Simulation summary

| formula | symmetry | case | functional | remark | result |
|---|---|---|---|---|---|
| K2TlNpO5 | Immm, #71 | - | HSE06 | - | calculated least direct gap 2.85 eV; calculated band gap with spin-orbit coupling 2.28 eV; calculated least direct gap with spin-orbit coupling 2.53 eV |
| Pr2Fe17N3 | R-3m, #166 | - | r²SCAN | - | site moments without 4f moments (Pr) -0.13 μB; site moments without 4f moments (N) 0.05 μB |
| (C4H6O2N2)(C2H2O4)·2H2O | P-1, #2 | - | r2SCAN+rVV10 | - | energy above hull 120 meV/atom; cohesive energy 4.57 eV/atom; density 1.67 g/cm³ |
| Ca6ZnIn5 | Cmmm, #65 | - | r²SCAN | - | resistivity times mean free path along worst axis 23.5 ×10⁻¹⁶ Ω m² |
| Ho2Mo3Si4 | P21/c | - | r²SCAN | metallic, and in good metals electrons carry most of the heat | bulk over shear modulus 1.57; longitudinal sound speed 6.19 km/s; transverse sound speed 3.63 km/s; mean sound speed 4.03 km/s; Debye temperature 470 K; minimum lattice thermal conductivity 1.2 W/(m K) |
| VWMnCo9 | R3m, #160 | - | r²SCAN | - | electrons per atom (filled shells, Co 3d) 7.8; band centre from the Fermi level (filled shells, Co 3d) -2.46 eV |
| Na2SbBr5 | C2 | 121Sb Mössbauer spectrum | r2SCAN+rVV10 | - | isomer shift against InSb (Sb) -8.46 mm/s; quadrupole coupling (Sb) 0.92 mm/s; field gradient Vzz (Sb) -2.11 ×10²¹ V/m²; field gradient's asymmetry (Sb) 0.08 |
| Sr3Ir4Zn2 | C2/m, #12 | - | r²SCAN | - | mean Bader charge (Sr) 1.35 e; mean Bader charge (Ir) -1.08 e; mean Bader charge (Zn) 0.14 e |